Formula  Symmetry  Case  Functional  Result  experimental value
Ti3Ta22Hg5  P4  -  DFT-r2SCAN  ρ_calc 15.44 g/cc; signed distance to the hull of all other phases (positive above) 52 meV atom⁻¹; atomisation energy per atom 6.36 eV atom⁻¹; DOS at EF 0.87 per eV per atom  -
ScMoSi62  R3m  -  DFT-r2SCAN  ρ_calc 2.44 g/cc; signed distance to the hull of all other phases (positive above) 88 meV atom⁻¹; atomisation energy per atom 4.63 eV atom⁻¹  -
NaU2Hf4P7  P63/mmc  -  DFT-r2SCAN  ρ_calc 8.43 g/cc; signed distance to the hull of all other phases (positive above) 18 meV atom⁻¹; atomisation energy per atom 5.65 eV atom⁻¹; DOS at EF 0.39 per eV per atom  -
NaGaTe2  I-42d  -  r2SCAN+rVV10  ρ_calc 4.39 g/cc; signed distance to the hull of all other phases (positive above) 19 meV atom⁻¹; atomisation energy per atom 2.98 eV atom⁻¹  -
NaCuTe  P63/mmc  -  DFT-r2SCAN  ρ_calc 4.96 g/cc; signed distance to the hull of all other phases (positive above) 18 meV atom⁻¹; atomisation energy per atom 3.01 eV atom⁻¹  -
Cd2CoTeO6  P21/c  -  DFT-r2SCAN  ρ_calc 7.30 g/cc; signed distance to the hull of all other phases (positive above) 51 meV atom⁻¹; atomisation energy per atom 3.87 eV atom⁻¹  -
MnAl  C2/m  -  DFT-r2SCAN  ρ_calc 4.87 g/cc; signed distance to the hull of all other phases (positive above) 25 meV atom⁻¹; atomisation energy per atom 3.71 eV atom⁻¹; DOS at EF 0.35 per eV per atom  MnAl (τ (L1_0), P4/mmm): density = 5.2 g/cm³
Ti5Ta3Al2B4C4  P63/mmc  -  DFT-r2SCAN  ρ_calc 7.54 g/cc; signed distance to the hull of all other phases (positive above) 51 meV atom⁻¹; atomisation energy per atom 6.95 eV atom⁻¹; DOS at EF 0.25 per eV per atom  -
Ba4B11O20F  Cmc21  -  DFT-r2SCAN  ρ_calc 3.83 g/cc; signed distance to the hull of all other phases (positive above) -4 meV atom⁻¹; atomisation energy per atom 6.62 eV atom⁻¹  -
BeSi3As2  Cmc21  -  DFT-r2SCAN  ρ_calc 3.47 g/cc; atomisation energy per atom 4.10 eV atom⁻¹  -
NiFe5O9  P-1  -  r2SCAN+U  ρ_calc 5.32 g/cc; signed distance to the hull of all other phases (positive above) 52 meV atom⁻¹  -
Ga5O7  Pc  -  DFT-r2SCAN  ρ_calc 5.21 g/cc; signed distance to the hull of all other phases (positive above) 78 meV atom⁻¹; atomisation energy per atom 4.80 eV atom⁻¹  -
Sb2O3  Cmcm  -  DFT-r2SCAN  ρ_calc 4.75 g/cc; signed distance to the hull of all other phases (positive above) 57 meV atom⁻¹; atomisation energy per atom 4.07 eV atom⁻¹  Sb2O3 (phase not stated): cohesive energy = 4.14 eV per atom (heats of formation); Sb2O3 (valentinite, Pccn): density = 5.76 g/cm³ (printed as specific gravity)
Ta6W5Hg2  I4/mmm  -  DFT-r2SCAN  ρ_calc 17.37 g/cc; atomisation energy per atom 6.77 eV atom⁻¹; DOS at EF 0.691 per eV per atom  -
Li2As7Te12  C2/m  -  DFT-r2SCAN  ρ_calc 5.90 g/cc; atomisation energy per atom 2.52 eV atom⁻¹; DOS at EF 0.31 per eV per atom  -
TiO2(HF)·H2O  P-1  -  r2SCAN+rVV10  ρ_calc 2.84 g/cc; signed distance to the hull of all other phases (positive above) 79 meV atom⁻¹; atomisation energy per atom 4.71 eV atom⁻¹  -
Y3Ni  Pnma  -  DFT-r2SCAN  ρ_calc 5.07 g/cc; signed distance to the hull of all other phases (positive above) -11 meV atom⁻¹; atomisation energy per atom 4.46 eV atom⁻¹; DOS at EF 0.94 per eV per atom  -
CaBi7V8O32  P1  no spin  DFT-r2SCAN  ρ_calc 6.35 g/cc; atomisation energy per atom 5.22 eV atom⁻¹  -
Mg8Hg7RhSe8S8  R3m  -  r2SCAN+rVV10  ρ_calc 5.31 g/cc; signed distance to the hull of all other phases (positive above) 154 meV atom⁻¹; atomisation energy per atom 3.09 eV atom⁻¹  -
rock-salt MgSe  Fm-3m  -  r2SCAN+rVV10  ρ_calc 4.23 g/cc; signed distance to the hull of all other phases (positive above) -719 meV atom⁻¹; atomisation energy per atom 3.73 eV atom⁻¹  density = 4.2 g/cm³ (rock salt); MgSe (phase not stated): cohesive energy = 662 kJ/mol, or 3.43 eV per atom (heats of formation)
LiGaO2  P-3m1  -  r2SCAN+rVV10  ρ_calc 4.77 g/cc; atomisation energy per atom 4.56 eV atom⁻¹  LiGaO2 (orthorhombic, Pna21): density = 4.175 g/cm³
SiTeS  P21/c  -  r2SCAN+rVV10  ρ_calc 3.57 g/cc; signed distance to the hull of all other phases (positive above) 28 meV atom⁻¹; atomisation energy per atom 3.86 eV atom⁻¹  -
CoRu3As8  P2/m  -  DFT-r2SCAN  ρ_calc 8.07 g/cc; signed distance to the hull of all other phases (positive above) 14 meV atom⁻¹; atomisation energy per atom 4.27 eV atom⁻¹; DOS at EF 0.09 per eV per atom  -
TaMo4C5  P63/mmc  -  DFT-PBEsol  ρ_calc 10.05 g/cc; signed distance to the hull of all other phases (positive above) 37 meV atom⁻¹; DOS at EF 0.29 per eV per atom  -
Hf4Si5Se  Cmcm  -  DFT-r2SCAN  ρ_calc 9.08 g/cc; signed distance to the hull of all other phases (positive above) 14 meV atom⁻¹; atomisation energy per atom 5.96 eV atom⁻¹; DOS at EF 0.26 per eV per atom  -
Zr2MoCN  P4/nmm  -  DFT-r2SCAN  ρ_calc 7.59 g/cc; signed distance to the hull of all other phases (positive above) 46 meV atom⁻¹; atomisation energy per atom 7.06 eV atom⁻¹  -
Ba3Pb2O7  P42/mnm  -  DFT-r2SCAN  ρ_calc 7.66 g/cc; signed distance to the hull of all other phases (positive above) -2 meV atom⁻¹; atomisation energy per atom 4.73 eV atom⁻¹  -
ordered AlAs0.5P0.5  P-4m2  -  DFT-r2SCAN  ρ_calc 3.06 g/cc; signed distance to the hull of all other phases (positive above) 7 meV atom⁻¹; atomisation energy per atom 4.04 eV atom⁻¹  -
Ta3B2  P4/mbm  -  DFT-r2SCAN  ρ_calc 14.92 g/cc; signed distance to the hull of all other phases (positive above) -32 meV atom⁻¹; atomisation energy per atom 7.99 eV atom⁻¹; DOS at EF 0.24 per eV per atom  density = 15 g/cm³ (X-ray)
GeTa2O6  Cc  -  DFT-r2SCAN  ρ_calc 7.74 g/cc; signed distance to the hull of all other phases (positive above) 18 meV atom⁻¹; atomisation energy per atom 6.78 eV atom⁻¹  -
Sc3MgB4H  P3m1  -  DFT-r2SCAN  ρ_calc 3.10 g/cc; signed distance to the hull of all other phases (positive above) 59 meV atom⁻¹; atomisation energy per atom 5.22 eV atom⁻¹; DOS at EF 0.35 per eV per atom  -
Sn4B2O11  Pnc2  -  DFT-r2SCAN  ρ_calc 5.71 g/cc; atomisation energy per atom 5.32 eV atom⁻¹  -